Computed values

Cu5NiCo4 (Cm), biaxial ε_∥ = +1.2%, (100) plane
functional: EAM (force field)
energy relative to the unstrained cell: 2.428 meV/atom
mean in-plane stress, positive in tension: 2.721 GPa

AlMn2CrB4 (Pmmm)
functional: PBEsol
volume: 8 Å³/atom

HfZn4GeO8 (C2/m)
functional: SevenNet-l3i5+D3(BJ) (machine-learned potential)
bulk modulus: 156 GPa

LaRuC2 (P41)
functional: r²SCAN
volume: 15 Å³/atom

Bi2In (P6/mmm)
functional: PBEsol
density: 9.870 g/cm³
mean distance to the nearest neighbour: 3.256 Å
lattice constant a: 5.605 Å
lattice constant c: 3.294 Å
mean distance from the In site to its 14 nearest neighbours: 3.583 Å

ScAu6Zn (P4/mmm)
functional: r²SCAN
density of states within about 0.2 eV of the Fermi level: 0.438 states/eV per atom

Ag2UO4 (I4/mmm)
functional: DD-RSH-CAM
calculated smallest direct gap: 3.948 eV

Cu2B2SSe3 (P1)
functional: r²SCAN
volume: 16 Å³/atom